Compound, System, Theory, Remark, ΔE_diss(0 K) [eV]
the gas-phase dissociation Ir(O)H2 → Ir(O)H + H, -, ωB97M-V//ωB97X-D3(BJ), not checked against measurements, 2.96
removal of one chlorine atom from an isolated ZrH2Cl molecule to leave ZrH2, -, PBE0-D3(BJ)//ωB97X-D3(BJ), not checked against measurements; a structure keeps a stray imaginary mode, 5.25
gas-phase dissociation MoCl2(OEt) → MoCl(OEt) + Cl, -, B2GP-PLYP-D3(BJ)//ωB97X-D3(BJ), not checked against measurements, 4.27
gas-phase dissociation MoCl2(NCMe) → MoCl2 + MeCN, NCMe: acetonitrile, B2GP-PLYP-D3(BJ)//ωB97X-D3(BJ), not checked against measurements, 1.86
loss of NH3 from Mo(CO)3(NH3) to give Mo(CO)3 in the gas phase, -, r2SCAN-D4//ωB97X-D3(BJ), not checked against measurements, 1.29
gas-phase dissociation Mo(vinyl)F5 → MoF5 + C2H3, -, PBE0-D3(BJ)//ωB97X-D3(BJ), not checked against measurements, 1.35
removal of one hydrogen atom from an isolated WHF molecule to leave WF, -, CCSD(T)//ωB97X-D3(BJ), not checked against measurements, 3.06
gas-phase dissociation Mo(NtBu)2H → Mo(NtBu)H + NtBu, -, B2GP-PLYP-D3(BJ)//ωB97X-D3(BJ), not checked against measurements; the double hybrid and the other functionals disagree, 5.40
removal of one chlorine atom from an isolated W(CF3)Cl5 molecule to leave W(CF3)Cl4, -, ωB97M-V//ωB97X-D3(BJ), not checked against measurements, 2.02
removal of one fluorine atom from an isolated HfF3(OH) molecule to leave HfF2(OH), -, PBE0-D3(BJ)//ωB97X-D3(BJ), not checked against measurements, 6.77
removal of one fluorine atom from an isolated WHF4 molecule to leave WHF3, -, B2GP-PLYP-D3(BJ)//ωB97X-D3(BJ), not checked against measurements, 4.93
loss of NH3 from AlH3(NH3) to give AlH3 in the gas phase, -, ωB97M-V//ωB97X-D3(BJ), not checked against measurements, 1.11
removal of one fluorine atom from an isolated NbF2Cl2 molecule to leave NbFCl2, -, r2SCAN-D4//ωB97X-D3(BJ), not checked against measurements, 5.69
removal of one chlorine atom from an isolated WOCl2 molecule to leave WOCl, -, r2SCAN-D4//ωB97X-D3(BJ), not checked against measurements; a ground state's spin is unsure, 4.73
removal of one chlorine atom from an isolated GeHCl molecule to leave GeH, -, CCSD(T)//ωB97X-D3(BJ), not checked against measurements, 3.98
loss of NC4H8 from AlCl2(NC4H8) to give AlCl2 in the gas phase, ligand: pyrrolidino, r2SCAN-D4//ωB97X-D3(BJ), not checked against measurements, 3.63